Crystal, Symmetry, Theory, Result
SrLaIrO6, P-31c, r2SCAN, saturation magnetic polarisation Js 0.17 T; spin polarization ratio at the Fermi level 100 %
Na2MgMn2O6, C2/m, r²SCAN+U, saturation magnetic polarisation Js 0.59 T
Sc5Al, Cm, r2SCAN, saturation magnetic polarisation Js 0.15 T; spin polarization ratio at the Fermi level -4 %
AcRhPuO6, P312, r²SCAN+U, saturation magnetic polarisation Js 0.17 T
Na2Ca3PuS6, C2/m, r2SCAN, saturation magnetic polarisation Js 0.17 T
C38H24Co2N6O10, P-1, r²SCAN+rVV10, saturation magnetic polarisation Js 0.090 T
VNi5Rh2, Pbam, r2SCAN, saturation magnetic polarisation Js 0.40 T; spin polarization ratio at the Fermi level -56 %
K3Na3NiF8, R-3m, r²SCAN+U, saturation magnetic polarisation Js 0.10 T
TiVRuAl, F-43m, r2SCAN, saturation magnetic polarisation Js 0.52 T; spin polarization ratio at the Fermi level 23 %
Na2Cu2MnTe4, C2/m, r2SCAN, saturation magnetic polarisation Js 0.19 T; spin polarization ratio at the Fermi level 41 %
Ti2CrB6, P6/mmm, r2SCAN, saturation magnetic polarisation Js 0.32 T; spin polarization ratio at the Fermi level 33 %
Na3AmTa4O12, Amm2, r2SCAN, saturation magnetic polarisation Js 0.32 T; spin polarization ratio at the Fermi level -3 %
CaLaCuFeO6, Pc, r²SCAN+U, saturation magnetic polarisation Js 0.21 T; spin polarization ratio at the Fermi level 100 %
Rb4MgPu3O12, Im-3m, r2SCAN, saturation magnetic polarisation Js 0.23 T
Mg2Ni6B, Fm-3m, r2SCAN, saturation magnetic polarisation Js 0.066 T; spin polarization ratio at the Fermi level -77 %
Ba2Sr5, C2/c, r2SCAN, saturation magnetic polarisation Js 0.006 T
VFe5Al2, I4/mmm, r2SCAN, saturation magnetic polarisation Js 1.26 T; spin polarization ratio at the Fermi level -11 %
Sr2Ni2Au, Immm, r2SCAN, saturation magnetic polarisation Js 0.010 T; spin polarization ratio at the Fermi level -8 %
Am6Mg7H26, C2/m, r2SCAN, saturation magnetic polarisation Js 1.13 T
RbNaNp2Br8, P-1, r²SCAN+rVV10, saturation magnetic polarisation Js 0.21 T
MgMn5O8, I-4m2, r²SCAN+U, saturation magnetic polarisation Js 0.37 T
Ba2MnS4, Pnma, r²SCAN+rVV10, saturation magnetic polarisation Js 0.20 T; spin polarization ratio at the Fermi level 100 %
Mn7GeN2, P4/mmm, r2SCAN, saturation magnetic polarisation Js 0.24 T; spin polarization ratio at the Fermi level -18 %
MoBr4, Cmc21, r²SCAN+U+rVV10, saturation magnetic polarisation Js 0.16 T